Calculated properties

r2SCAN meta-GGA run on Sc₄PAsBi₂ in P2/m finished: minimum distance from P to its nearest neighbors = 2.708 Å, longest P–neighbour distance in the first coordination sphere = 2.714 Å